Computed values

monoclinic CdCu2SSe3Sn [Cm, no. 8] / r2SCAN0 (remark: doubtful) / calculated largest eigenvalue gap in the neighborhood of the Fermi level 1.747 eV
monoclinic MoO5V [Cm, no. 8], (010)-oriented surface, 7.4 Å film / HSE06 hybrid DFT / EA 5.0 eV
cubic La6NOSn2 [Fm-3m, no. 225], Ga_{Sn} center, 1 in 8 / PET-OMat-S (machine-learned potential) / substitution energy 0.8 eV
trigonal MgO6Sc2Sn [P-3m1, no. 164] / DFT (PBEsol) (remark: doubtful) / hole effective mass mh* harmonically averaged over directions 1.652 mₑ
trigonal Al9MoPtW [P312, no. 149], neutral Va_{Al} center (site 2 of 4), 36-atom cell, from the pure elements / optPBE-vdW / E_f 1.1 eV
tetragonal Ag2AlInPd2Zr2 [P-4m2, no. 115], neutral In_{Pd} center, 32-atom cell, from the pure elements / DFT (PBEsol) / E_f 1.6 eV
orthorhombic CoIr2Mo [Cmcm, no. 63], Ni_{Co} center, 1 in 8 / HSE06 hybrid DFT / substitution energy -0.5 eV
monoclinic Al3Ga2O8 [C2/m, no. 12], (100)-oriented surface, 9.0 Å film / MACE-MPA-0 (machine-learned potential) / γ_surf 0.8 J/m^2
tetragonal Ge2PdRuSr [I-4m2, no. 119], (100)-oriented surface, 4.2 Å film / LDA (VWN) (remark: doubtful: it includes the strain energy of another functional's geometry) / γ_surf 1.5 J/m^2
monoclinic As4Ga2In3P [Cm, no. 8], (010)-oriented surface, 8.3 Å film / optPBE-vdW (remark: doubtful: it includes the strain energy of another functional's geometry) / γ_surf 0.6 J/m^2
RhYZn, (10-10)-oriented film, about 12 Å thick (on the ordered crystal's own axes), with Co for the outermost Rh / BEEF-vdW / electronic DOS in a window of about ±0.2 eV centered on the Fermi energy 0.485 states/eV per atom
MgCu2SnSe4 [Pmn21], Cd substituting for Cu, 1 in 8 / r2SCAN meta-GGA / cell length a 8.245 Å / b lattice parameter 7.105 Å / lattice parameter c 6.757 Å / average distance from the dopant site to its 4 nearest neighbors 2.649 Å / relative change in mean atomic volume 2.925 %